First-principles data

According to r2SCAN with HSE06 band edges, an interstitial Na atom in bixbyite Sc₂O₃ (under the most favourable growth conditions for the dopant, Δμ_Na = 0 eV relative to the elemental phase) (remark: a lower state may be missing; not checked against measurements) has a charge-state +1 formation energy (EF at the VB maximum) of -1.87 eV, a charge-state 0 formation energy (EF at the VB maximum) of 3.05 eV and a formation energy with the Fermi level at midgap of 0.98 eV.
At the DD-RSH-CAM level, an interstitial Si atom in α-GeTe (remark: a lower state may be missing; spin-orbit coupling matters here, and is left out; may be too deep; a charge may not be stable; the guest may have taken a host atom's site; this method missed its lab check) shows a charge-state transition level (2+/+) referenced to the VBM of 0.15 eV and a charge-state transition level (2+/+) under the CBM of 0.40 eV.
According to r2SCAN+rVV10, the reaction PH3(g) → PH2* + H* (dissociative adsorption; PH2 goes to the Ga atom and H to the As atom) at the two atoms of one dimer (bare Ga and bare As) on clean GaAs(001)-c(4×4)α surface (dimer located midway along its block, lateral cell area 1.28 nm²) has a TS distance between the P and Ga atoms that become bonded of 2.37 Å, a TS distance between the H and As atoms that become bonded of 1.78 Å, a R(P-H) in the transition-state geometry, bond broken of 1.79 Å and a lower bound on the imaginary mode frequency at the first-order saddle point of 850 cm^-1.
According to LAK on r2SCAN geometries, a Ga atom (bonded to 4 O at 1.80 to 1.88 Å) in amorphous multicomponent oxide with In, Ga and Zn cations in a mole ratio of 3:2:1 (melt-quench model no. 2, without defects) (remark: such values missed their lab check; a learned potential made the glass) has a C_Q(⁷¹Ga) of 18.8 MHz.
According to ωB97M-V//ωB97X-D3(BJ), the gas-phase dissociation WEtCl5⁻ → WCl5⁻ + C2H5 (remark: not checked against measurements; far from the other functionals) has a dissociation energy (T = 0 K) of 1.19 eV.
According to r2SCAN meta-GGA, a Ga atom (bonded to 4 O at 1.84 to 1.88 Å) in amorphous InGaZnO4 (cooled at 270 K/ps) (defect-free, quenched sample 1) (remark: such values missed their lab check; a learned potential made the glass) has a C_Q(⁷¹Ga) of 22.6 MHz and an EFG tensor asymmetry of 0.25.
According to HSE06 on r2SCAN geometries, an In atom (bonded to 5 O at 2.04 to 2.35 Å) in amorphous multicomponent oxide with In, Ga and Zn cations in a mole ratio of 3:1:2 (melt-quench model no. 4, without defects) (remark: such values missed their lab check, which had only other elements; a learned potential made the glass) has a C_Q(¹¹⁵In) of 426 MHz.
At the scalar-relativistic r2SCAN level, a free pair of neutral germanium and rhenium atoms (lowest-lying electronic state obtained) shows an energy of the second-lowest electron configuration found relative to the lowest at r = 1.4 Å of 0.29 eV, an energy of the second-lowest electron configuration found relative to the lowest at r = 1.5 Å of 0.13 eV and an energy of the second-lowest electron configuration found relative to the lowest at r = 1.6 Å of 0.80 eV.
At the r2SCAN+rVV10 level, the reaction HfCp(NMe2)3 → C11H22HfN3* + H* (by C-H scission; HfCp(NMe2)3 = (cyclopentadienyl)tris(dimethylamido)hafnium) at a full inhibitor layer of ethanethiol (bound by EtSH → C2H5S* + ½ H2; 6.1 per nm²) on clean (110) surface of tungsten (1.48 nm² surface unit cell) (remark: not checked against measurements; an unconfirmed saddle) shows an ETS − E(separated reactants) of 2.22 eV, an activation energy from the adsorbed state of 2.73 eV and a transition-state energy difference between the inhibited and uninhibited surfaces (inhibited − uninhibited, each at its best site) of 5.44 eV.
At the r2SCAN ΔSCF level, P on a lattice site neighboring P on a lattice site in Ge-I (at the measured lattice, charge 0, atom: Ge with 1 P at 2.33 Å and 3 Ge at 2.42 to 2.47 Å, 2.3 Å from the defect) (remark: such values missed their lab check; one k-point can split like atoms by about 0.3 eV) shows a change in germanium 2p binding energy from its perfect-crystal value of 0.17 eV, a Ge 2p initial-state CLS vs. defect-free bulk of 0.15 eV and a final-state contribution to the Ge 2p core-level shift relative to the perfect crystal of 0.02 eV.
At the HSE06 on r2SCAN geometries level, an O atom (bonded to 1 In and 2 Ga at 1.83 to 2.14 Å) in amorphous In-Ga-Zn oxide (In:Ga:Zn = 2:2:1) (defect-free, quenched sample 7) (remark: such values missed their lab check; a learned potential made the glass; the sign means little, as η is near 1) shows an oxygen-17 quadrupolar coupling C_Q of -5.24 MHz.
At the ωB97M-V//ωB97X-D3(BJ) level, ZrCl(OH)₂⁺ formation from gas-phase ZrCl₂(OH)₂ (e⁻ + ZrCl₂(OH)₂ → ZrCl(OH)₂⁺ + Cl + 2e⁻) (remark: not checked against measurements) shows a 0 K thermochemical threshold energy of 11.92 eV.
At the LAK + Boltzmann transport with a constant relaxation time level, Pt₃O₄ in #223 (after r2SCAN structural relaxation) (remark: the same calculation in r2SCAN missed its lab check on Hall coefficients for a constant mean free path) shows a low-field ordinary Hall constant at 295 K (positive if hole-like) of 2.46 ×10⁻¹⁰ m³/C.
At the HSE06 (partly with r2SCAN force constants) + T-matrix and Boltzmann transport level, a Cd-on-Al substitution in sapphire (Al₂O₃) (q = -1, w/o free-carrier scattering, directional avg.) (remark: the same calculation in r2SCAN missed its lab check on dopants that give free carriers; the defect's scattering is probably a little low; may not be converged in the phonon mesh) shows a threshold defect concentration (10% decrease in lattice thermal conductivity κ_lat, 300 K) of 1.9e+19 cm^-3 and a threshold defect concentration (50% decrease in lattice thermal conductivity κ_lat, 300 K) of 3.7e+20 cm^-3.
According to r2SCAN molecular dynamics, the Si PKA in Si in #227 (primary knock-on atom with 4 bonds to Si, given 18.8 eV of kinetic energy along [-0.49 -1 -0.87], 56° from head-on with a bonded neighbor, aimed 1.4 Å wide of the Si atom 3.6 Å ahead, one 144-atom simulation at 0 K) has a PKA displacement magnitude Δr(t = 3.99 fs) of 0.45 Å, a PKA displacement magnitude Δr(t = 5 fs) of 0.56 Å, a PKA displacement magnitude Δr(t = 8.14 fs) of 0.90 Å, a PKA displacement magnitude Δr(t = 11.4 fs) of 1.23 Å, a PKA displacement magnitude Δr(t = 17.07 fs) of 1.79 Å and a PKA displacement magnitude Δr(t = 24.42 fs) of 2.45 Å.
At the binary-encounter-Bethe (BEB) theory on Hartree-Fock orbitals with an ωB97M-V threshold level, gaseous BH2(AsH3) (name: (arsine)dihydridoboron) (remark: not checked against measurements) shows a total electron-impact ionization cross section at 8 eV of 0.363 Å², a total electron-impact ionization cross section at 10 eV of 0.852 Å², a total electron-impact ionization cross section at 12 eV of 1.23 Å², a total electron-impact ionization cross section at 15 eV of 2.17 Å², a total electron-impact ionization cross section at 20 eV of 4.14 Å² and a total electron-impact ionization cross section at 30 eV of 6.65 Å².